According to SevenNet-0 (machine-learned potential), tetragonal WHfO4 (space group I-4m2) (remark: doubtful: it relaxed to a cell whose proportions differ from the given one's by over 8%) has a K_0 of 126 GPa.
According to PBEsol, tetragonal SnMgLi2Te4 (space group I-4) has a K_0 of 25 GPa.
According to rVV10, orthorhombic MnNiO2F2 (space group Cmmm) (remark: not the ground state) has a K_0 of 137 GPa.
At the PET-OMat-S (machine-learned potential) level, La2Ru3CoAl4 (space group P-4m2) shows a K_0 of 98 GPa.
At the PET-OMat-S (machine-learned potential) level, tetragonal CoAu2Nb (space group P4/mmm) (cell parameters taken from NbIr2Co) shows a K_0 of 315 GPa.
According to HSE06+D3(BJ), triclinic C32H26N2O4 (space group P-1) (remark: doubtful: the cell isn't fully relaxed) has a K_0 of 12 GPa.
At the HSE06 level, Lu4SbSe3 (space group I4/mmm) shows a K_0 of 83 GPa.
At the GFN1-xTB (tight binding) level, tetragonal W8Nb (space group I4/mmm) shows a K_0 of 297 GPa.
According to vdW-DF-C09, rhombohedral SiP (space group R-3m) has a K_0 of 44 GPa.
At the PET-OMat-S (machine-learned potential) level, rhombohedral Rh3Ca2P (space group R-3m) shows a K_0 of 119 GPa.
According to PBEsol, rhombohedral FeKF6 (space group R-3) has a K_0 of 16 GPa.
At the LDA level, monoclinic ZnAg2Si2 (space group C2/m) shows a K_0 of 110 GPa.
According to PET-OMat-S (machine-learned potential), monoclinic IrMn2 (space group C2/m) has a K_0 of 260 GPa.
According to PET-OMat-S (machine-learned potential), MoSi7C8 (space group P3m1) has a K_0 of 209 GPa.
At the PBEsol level, cubic NiTa3 (space group Pm-3n) shows a K_0 of 218 GPa.
At the PET-OMat-S (machine-learned potential) level, trigonal AuPt2Te6 (space group P-31m) shows a K_0 of 53 GPa.
At the r²SCAN level, orthorhombic Cu7Pt5 (space group Cmmm) shows a K_0 of 203 GPa.
At the MACE-MPA-0 (machine-learned potential) level, monoclinic SnInAg2 (space group P2_1/m) (remark: doubtful: it relaxed to a cell whose proportions differ from the given one's by over 8%) shows a K_0 of 50 GPa.
At the PBEsol level, orthorhombic Sn2GeSi5 (space group Ima2) shows a K_0 of 72 GPa.
At the PET-OMAD-S (machine-learned potential) level, orthorhombic B2NP (space group Pmn2_1) shows a K_0 of 220 GPa.
According to PBEsol, K2Ru4As3P (space group Amm2) has a K_0 of 43 GPa.
According to r²SCAN, tetragonal Pd4TiGe3 (space group I4/mmm) has a K_0 of 146 GPa.
According to PBEsol, hexagonal MoNbN2 (space group P-6m2) has a K_0 of 356 GPa.
At the PET-OMat-S (machine-learned potential) level, orthorhombic Bi2SnBa2 (space group Cmc2_1) shows a K_0 of 23 GPa.